DFT results

formula	symmetry	system	theory	theoretical electronic band gap [eV]	experimental value
TiPt	-	(110) surface slab, around 8 Å in thickness	HSE06	0.00	-
NbNi2	Cmcm	(001) surface, 11.0 Å film	HSEsol	0.00	-
CuAuInAlTe4	I-4	-	HLE17	0.44	-
PtSSe	C2/m	2D form, N = 4 layers	HSE12	1.28	-
Sn3TiTe8	R-3m	-	rev-vdW-DF2	0.00	-
ZrAu2Ga	Fm-3m	(110) surface, 7.0 Å film	HSE06	0.00	-
Ca5As4P4	C2/m	(0 1 0) facet, 12.1 Å thick layer	HSE06	1.95	-
YSc3GaN5	Imm2	-	GW (G0W0@r2SCAN)	1.35	-
ZrTiGe2O8	I-4	-	HSE06	4.40	-
HfSnS4	Pmc21	2D form, N = 3 layers	vdW-DF-cx	0.26	-
LaY4Au5	P4/mmm	(1 1 0) facet, 5.0 Å thick layer	HISS	0.00	-
CdI2-type calcium iodide	P-3m1	-	evGW0@r2SCAN	6.52	band gap 6.0 eV
In2AlSb3	Pmmn	(1 0 0) facet, 10.0 Å thick layer	WC	0.00	-
Fe2Ni5	R-3m	(11-20) facet, 4.9 Å thick layer	PBEsol	0.00	-
IrSiTe	P21/c	(0 0 1) facet, 8.7 Å thick layer	PBEsol	0.00	-
MgCu2In	-	(110) film, about 11 Å thick	HSE06	0.00	-
RbHgF2Br	P21/m	(1 1 0) facet, 15.6 Å thick layer	HISS	4.52	-
TiNi2Si6	P-3m1	(10-10) facet, 12.8 Å thick layer	vdW-DF	0.00	-
Ti2Si	I4/mcm	(1 0 0) facet, 15.2 Å thick layer	HSE06	0.00	-
Ag4In5	C2/m	(100) surface, 10.0 Å film	PBEsol	0.00	-
InBN2	I-42d	-	HSE06	3.14	-
rhombohedral polonium	-	(10-10) facet, 8.2 Å thick layer	r²SCAN	0.28	bulk Po (β, simple rhombohedral, R-3m): band gap 0 eV (metallic, no gap)
Y3PdZn3Si2	P-62m	(10-10) facet, 11.7 Å thick layer	r2SCAN+SOC	0.00	-
ordered Ba0.75Ca0.25	-	(110) surface slab, around 14 Å in thickness	HSE06	0.00	-
MoNi2Al	P4/mmm	(1 1 0) facet, 3.8 Å thick layer	WC	0.00	-
MoWS3	Pm	-	SOGGA11	0.00	-
ZrRhCuIn	-	(110) surface slab, ~9 Å thick, outermost Cu replaced by Au	HSE06	0.00	-
Zr3ZnO	Cmcm	-	HSE03	0.00	-
InAl5SbAs5	Pmm2	-	HSE06	1.21	-
MgPdAuZn	F-43m	(1 1 0) facet, 6.6 Å thick layer	HSE06	0.00	-
Cs2K2Na4TeSe3	Pm	-	B1WC	2.70	-
Fe5Ni7	C2/m	-	PBEsol+SOC	0.00	-